[PBE+D3(BJ)] In₄AsN₃ (No. 215) (remark: doubtful: it includes the strain energy of another functional's geometry): energy relative to the composition-weighted average of InAs and InN in their F4̄3m forms = 168.0 meV atom⁻¹